- an adatom of Au on free-standing monolayer PdS2 (pentagonal): HSE06 hybrid DFT (remark: such sites, shapes and spins missed their lab check) out-of-plane height of Au above the monolayer's outer atomic plane in the 0 charge state 1.95 Å, q_Bader(Au), charge state 0 -0.08 e, μ_spin, net, at charge -1 0.0 μB, dNN(Au–S), q = -1 2.27 Å, q_Bader(Au), charge state -1 0.10 e
- adatom of Au on free-standing monolayer MoS2 (2H) under 2% biaxial compression: HSE06 hybrid DFT (remark: such sites, shapes and spins missed their lab check) out-of-plane height of Au above the monolayer's outer atomic plane in the 0 charge state 2.38 Å, q_Bader(Au), charge state 0 -0.05 e, μ_spin, net, at charge -1 0.0 μB, dNN(Au–S), q = -1 2.81 Å, out-of-plane height of Au above the monolayer's outer atomic plane in the -1 charge state 2.21 Å, q_Bader(Au), charge state -1 -0.28 e